Simulation summary

| Crystal | Case | Functional | Quadrupole coupling eQVzz/h of ⁷⁵As [MHz] | Net spin on the atom (in its Voronoi cell) [electrons] |
|---|---|---|---|---|
| cubic GaAs | complex of a gallium vacancy and boron substituting for gallium, charge -1, spin 1, about Cs symmetry, nucleus: As with 4 Ga at 2.45 to 2.48 Å, 4.07 Å from the atom with the most spin, mean of 2 alike | PBEsol on HSE06 geometries | 10.4 | 0.041 |